Simulation summary

Compound, System, Theory, Remark, Result
"Si(100)-(2×1) with 0.5 ML OH and 0.5 ML H, one of each per dimer, every OH on the same side of the dimer row", "reaction O-H* + O-SiH2Cl* → (O)2SiH2* + HCl (later ligand exchange; following O-H* + SiH2Cl2 → O-SiH2Cl* + HCl; the grafted Si is bonded to one O of the surface), 1.18 nm² surface cell", r²SCAN+rVV10, -, "R(H-Cl) in the transition-state geometry, new bond 1.88 angstrom; R(Si-O) in the transition-state geometry, new bond 1.82 angstrom; TS bond length of the O–H bond that is cleaved 1.02 angstrom; TS bond length of the Si–Cl bond that is cleaved 2.54 angstrom; minimum possible magnitude of the imaginary frequency at the saddle point 153 1/cm"
amorphous SiO₂ with 4.1 OH/nm², "reaction O-H* + (O)2BCl* → (O)3B* + HCl (later ligand exchange; following O-H* + BCl3 → O-BCl2* + HCl and then O-H* + O-BCl2* → (O)2BCl* + HCl; the grafted B is bonded to two O of the surface), 1.45 nm² surface cell", r²SCAN+rVV10, one patch of a glass that a learned potential made, "R(H-Cl) in the transition-state geometry, new bond 1.62 angstrom; R(B-O) in the transition-state geometry, new bond 1.51 angstrom; TS bond length of the O–H bond that is cleaved 1.17 angstrom; TS bond length of the B–Cl bond that is cleaved 2.52 angstrom; minimum possible magnitude of the imaginary frequency at the saddle point 760 1/cm"